K$_2$BC$_3$N$_3$ (Fdd2), nitrogen-site oxygen ($\mathrm{O_{N}}$) (5-fold site), 1-in-12 replacement | MACE-MPA-0 (machine-learned potential) (remark: doubtful: it relaxed to a cell whose proportions differ from the given one's by over 8%) | substitution energy -1.05 eV
Ba2V5O9 (P4/mmm), P substituting for O (site 4 of 4), 1 in 18 | r2SCAN meta-GGA | substitution energy 6.94 eV
Ti3AlC (C2/m), Au substituting for Ti, 1 in 21 | HSE06 hybrid DFT | substitution energy 2.28 eV
stannite Cu$_2$MnSnSe$_4$ (I$\bar{4}$2m), tin-site lead ($\mathrm{Pb_{Sn}}$), 1-in-4 replacement | AM05 (remark: doubtful: it includes the strain energy of another functional's geometry) | substitution energy 0.30 eV
Ti4AuInC2 (P-6m2), Pb substituting for In, 1 in 4 | PET-OMAD-S (machine-learned potential) | substitution energy 0.33 eV
In5GaP4As2 (P-4m2), Sb substituting for P (next to 4 In), 1 in 8 | PBEsol+D3(BJ) (remark: doubtful: it includes the strain energy of another functional's geometry) | substitution energy 0.61 eV
RuAl2 (I4/mmm), Mn substituting for Al, 1 in 32 | GGA-PBEsol | substitution energy 1.57 eV
YPd$_5$Te (P4/mmm), yttrium-site gadolinium ($\mathrm{Gd_{Y}}$), 1-in-4 replacement | r2SCAN meta-GGA | substitution energy 0.23 eV
LiCa$_2$NTe (P4/mmm), lithium-site zinc ($\mathrm{Zn_{Li}}$), 1-in-6 replacement | MS1 (remark: doubtful: it includes the strain energy of another functional's geometry) | substitution energy 1.13 eV
Cs$_2$KIrO$_6$ (Fm$\bar{3}$m), oxygen-site chlorine ($\mathrm{Cl_{O}}$), 1-in-24 replacement | MS1 (remark: doubtful: it includes the strain energy of another functional's geometry) | substitution energy -0.66 eV
BaSbGaS4 (P21/m), Cd substituting for Ga, 1 in 4 | r2SCAN meta-GGA (remark: doubtful: it includes the strain energy of another functional's geometry) | substitution energy 2.23 eV
Ca$_3$Pt$_7$Zn$_2$ (C2/m), zinc-site cadmium ($\mathrm{Cd_{Zn}}$), 1-in-6 replacement | HSE06 hybrid DFT (remark: doubtful: it includes the strain energy of another functional's geometry) | substitution energy 0.85 eV
CuGa$_3$As$_2$Se$_2$ (P$\bar{4}$m2), arsenic-site germanium ($\mathrm{Ge_{As}}$), 1-in-8 replacement | r2SCAN+D3(BJ)+SOC (remark: doubtful: it includes the strain energy of another functional's geometry) | substitution energy 1.02 eV
FeSO4F (C2/c), Ti substituting for Fe, 1 in 4 | GGA-PBEsol (remark: not the ground state) | substitution energy -5.97 eV
Sr$_2$CaAu (Cmcm), calcium-site yttrium ($\mathrm{Y_{Ca}}$), 1-in-6 replacement | r2SCAN meta-GGA | substitution energy 0.45 eV
TaNbCo$_3$Cu (Amm2), tantalum-site tungsten ($\mathrm{W_{Ta}}$), 1-in-6 replacement | r2SCAN-L (remark: doubtful: it includes the strain energy of another functional's geometry) | substitution energy 0.61 eV
Cd$_4$Hg$_3$S$_5$Se$_2$ (Cm), selenium-site iodine ($\mathrm{I_{Se}}$) (next to 3 Cd and 1 Hg), 1-in-6 replacement | optB88-vdW (remark: doubtful: it includes the strain energy of another functional's geometry) | substitution energy -0.05 eV
Nb$_5$V (C2/m), niobium-site hafnium ($\mathrm{Hf_{Nb}}$) (site 3 of 3), 1-in-20 replacement | MS-PBEl (remark: doubtful: it includes the strain energy of another functional's geometry) | substitution energy 0.30 eV
Hf$_2$Si (I4/mcm), hafnium-site tantalum ($\mathrm{Ta_{Hf}}$), 1-in-16 replacement | rev-vdW-DF2 (remark: doubtful: it includes the strain energy of another functional's geometry) | substitution energy 0.26 eV
In$_2$S$_3$ (I4$_1$/amd), sulfur-site antimony ($\mathrm{Sb_{S}}$) (site 1 of 3), 1-in-24 replacement | MACE-MPA-0 (machine-learned potential) | substitution energy 1.89 eV
15R-ZnS (R3m), Br substituting for S (site 1 of 5), 1 in 15 | rev-vdW-DF2 (remark: doubtful: it includes the strain energy of another functional's geometry) | substitution energy 1.90 eV
Pd$_5$ZnBi (P4/mmm), bismuth-site phosphorus ($\mathrm{P_{Bi}}$), 1-in-4 replacement | mBEEF | substitution energy -0.02 eV
SnSi$_2$As$_4$ (P$\bar{4}$2m), tin-site indium ($\mathrm{In_{Sn}}$), 1-in-4 replacement | SCAN (remark: doubtful: it includes the strain energy of another functional's geometry) | substitution energy -0.04 eV
Y2VPO8 (I-4m2), N substituting for P, 1 in 4 | r2SCAN meta-GGA | substitution energy 10.68 eV